{"compound": "α-Al2O3 (0001) (hydroxylated, bridging OH: 15.3 nm⁻²)", "system": "Al atom (bonded to 3 C, and to O of the surface) of intact adsorbed AlMe3, coverage 0.73 per nm²", "method": "PBEsol ΔSCF on r2SCAN+rVV10 geometries", "remark": "not checked against measurements", "ΔBE(Al 2p3/2) vs. Al bonded to 3 C in AlMe3(g) [eV]": -2.51}
{"compound": "amorphous In-Ga-Zn-O (In:Ga:Zn = 5:1:3)", "system": "In atom (bonded to 6 O; 2.90 Å from the defect) at interstitial H (charge +1; as a hydroxyl; nearest metals Zn at 2.4 Å, In at 2.7 Å, In at 2.9 Å, In at 2.9 Å and In at 2.9 Å)", "method": "HSE06 on r2SCAN geometries", "remark": "such values missed their lab check, which had only other elements; a learned potential made the glass; includes a lasting rearrangement of the glass", "nuclear quadrupole interaction constant C_Q(¹¹⁵In) [MHz]": -194}
{"compound": "a-SiO2, surface OH number density = 4.1 per nm²", "system": "etch step (*O)3SiF + HF(g) + NH3(g) → (*O)2SiF2 + *OH + NH3(g) (HF breaking the Si-O back bond, with NH3 as the proton's relay), at a site where one Si atom starts bonded to F at 1.56, O at 1.61, O at 1.62, O at 1.63 Å, 1.45 nm² cell", "method": "r2SCAN+rVV10", "remark": "one patch of a glass that a learned potential made; one site of one small amorphous model; the surface is metastable, as it has a lower form", "new Si–F bond length in the product [angstrom]": 1.57, "new O–H bond length in the product [angstrom]": 0.97}
{"compound": "Ce-substituted tetragonal HfO2 (P42/nmc) with a dopant cation fraction of 12.5% and dopant clustering on neighboring sites", "system": "stress-free, Hf28Ce4O64 cell", "method": "r²SCAN", "remark": "the tetragonal cell is distorted, and is tetragonal only on average", "shortest axis of the pseudocubic unit cell [angstrom]": 5.111, "second-longest pseudocubic lattice parameter [angstrom]": 5.142, "longest pseudocubic lattice constant [angstrom]": 5.259}
{"compound": "amorphous InGaZnO4", "system": "O atom (bonded to 1 In, 1 Ga and 1 Zn; 2.47 Å from the defect) at interstitial H (charge -1; as a hydroxyl; nearest metals Zn at 2.4 Å, Zn at 2.5 Å, In at 2.6 Å, Zn at 3.0 Å and Ga at 3.4 Å)", "method": "r²SCAN", "remark": "not checked against measurements; a learned potential made the glass; metals trap two of the electrons, and in HSE06 such forms are almost never as stable as charge +1; without the cell's charged background, about 0.2 eV higher per unit of positive charge; with the core hole its sign may differ", "O 1s binding energy shift in the initial-state approximation, relative to the O mean in the pristine film [eV]": -0.82, "initial-state O 1s core-level binding energy shift relative to the same atom in the defect-free structure [eV]": -0.60}
{"compound": "RhF3* ⟶ RhF2* + F* at the Si-terminated (011) facet of RhSi (MnP structure type, lattice constants b < a < c)", "method": "rev-vdW-DF2", "remark": "this method missed its lab check; a reactant or product has no intact minimum; further bonds break past the saddle", "E_TS − E_IS, with the adsorbed reactant as initial state [eV]": 0.05}
{"compound": "TaNiAs", "space_group": "Pnma, orthorhombic", "system": "r2SCAN structure, axes b < a < c", "method": "LAK + Boltzmann transport with a constant mean free path", "remark": "the same calculation in r2SCAN missed its lab check; a component's sign depends on the scattering that is assumed", "ordinary R_H at 295 K (H ∥ a, low-field limit, negative if electron-like) [×10⁻¹⁰ m³/C]": 15.7, "ordinary low-field Hall coefficient R_H for B ∥ b at 295 K (negative for electrons) [×10⁻¹⁰ m³/C]": 54.2, "ordinary Hall resistivity per unit field ρ_H/B at 295 K for weak B along c (negative for electron-like conduction) [×10⁻¹⁰ m³/C]": 4.96, "295 K ordinary Hall coeff. (low field, avg. over directions, − for electrons, + for holes) [×10⁻¹⁰ m³/C]": 24.9}
{"compound": "perovskite CaTiO3:Si (1 Si_Ti per 8 f.u.)", "system": "stress-free, space group P-1", "method": "r2SCAN+rVV10", "remark": "not checked against measurements", "theoretical band gap [eV]": 2.7}
{"compound": "wurtzite Al0.67Sc0.33N(0001) sandwiched between short-circuited B-terminated TiB2(0001) electrodes", "system": "8 cation planes thick, ordered alloy with zigzag chains of the rarer cation, AlB2-type TiB2 strained to fit the film, abrupt single-domain model, planes counted from the interface that the polarization points away from", "method": "r2SCAN+rVV10", "remark": "not checked against measurements; the electrode is strained by up to 6.8%; an electrode reconstructed", "polar cation–anion off-centring along the film normal in cation layer 7 [angstrom]": 0.54, "polar cation–anion off-centring along the film normal in cation layer 8 [angstrom]": 0.60}
{"compound": "amorphous Si40O70 (SiOₓ, x = 1.75)", "system": "reaction Si-O + HF → Si-F + H-O of one molecule with one Si-O bond, at one 1.63 Å bond picked for a low transition state, with the attacked Si bonded to 4 O, and the leaving O to 2 Si at an angle of 119° to the bond", "method": "rev-vdW-DF2 on r2SCAN+rVV10 geometries", "remark": "the same calculation in r2SCAN+rVV10 missed its lab check on reaction energies; the glass is a bond-switching model; the attacked bond doesn't fully break", "energy of reaction from the separated gas molecule and glass, negative when energetically favored [eV]": -0.05}
{"compound": "Mo3Al", "space_group": "Pm-3n, cubic", "system": "one O atom captured by the Al monovacancy", "method": "RPBE on rescaled r2SCAN geometries", "remark": "not checked against measurements", "base-10 logarithm of the number of vacancies per host atom needed to bind half of the oxygen atoms at 100 °C": -23.1, "base-10 logarithm of the number of vacancies per host atom needed to bind half of the oxygen atoms at 400 °C": -13.0, "base-10 logarithm of the number of vacancies per host atom needed to bind half of the oxygen atoms at 800 °C": -8.2}
{"compound": "reaction TiCpCl3* → TiCpCl2* + Cl* on Al-terminated γ-TiAl(110)", "method": "r2SCAN+rVV10//rev-vdW-DF2", "remark": "this method puts whole depositions too far uphill; the energy of spin polarization is rev-vdW-DF2's; the slab's lower magnetic state isn't used", "reaction energy E_rxn, non-interacting separate adsorbates [eV]": -0.91}